DFT results

hybrid DFT (HSE06) run on SrAu₂O₄ (space group I4₁/a, tetragonal) finished: net magnetic moment = 0.0 μB/atom
r2SCAN+rVV10 run on HfTaFe₄ (101̄1) (space group P3̄m1, trigonal) finished: surface energy = 3.1 J/m2
DFT (r2SCAN) run on ScPtZn (021) (space group Cmcm, orthorhombic) finished: work function = 3.4 eV
DFT (r2SCAN) run on Ti₄WIr₃ (space group I4/mmm, tetragonal) finished: computed band gap = 0.0 eV
hybrid DFT (HSE06) run on Zn2Ge2AsP3 (space group C2) finished: computed least direct gap = 1.94 eV
r2SCAN+rVV10 run on delta-Sb₂Te (011̄3) finished: surface energy = 0.5 J/m2
vdW-DF3-opt2 run on Sc₅SbTe₄ (space group R3̄m, rhombohedral) finished: volume = 25 Å³/atom
DFT (r2SCAN) run on Ag₂InBS₄ (100) (space group I4̄, tetragonal) finished: surface energy = 0.7 J/m2
DFT (r2SCAN) run on Hf₂Ti₃C₄ (201) (space group C2/m, monoclinic) finished: surface energy = 2.5 J/m2
AMSET without the carriers' screening of phonons (r2SCAN's bands fitted to HSE06's, with spin-orbit coupling) run on Cu₂MgSnS₄ (space group P4̄2m, tetragonal) finished: share of polar phonons in the pure crystal's scattering of electrons at 600 K = 94 %, ratio of the best axis's peak power factor with electrons at 600 K by AMSET to the worst axis's at that doping = 1.0, peak power factor with electrons at 600 K by AMSET along the best axis = 14.0 μW/(cm K²), conductivity with 10¹⁹ electrons per cm³ at 600 K by AMSET = 134 S/cm, mobility with 10¹⁹ electrons per cm³ at 600 K by AMSET = 84 cm²/(V s)
DFT (r2SCAN) run on Nb2RuAl3 (space group P63/mmc) finished: resistivity at 300 K of a square wire 8 nm wide in r2SCAN = 49.0 μΩ cm
DFT (r2SCAN) run on BeSiSbP (space group Cc, monoclinic) finished: density = 3.89 g/cm³, energy above competing phases = 63 meV/atom, cohesive energy = 3.77 eV/atom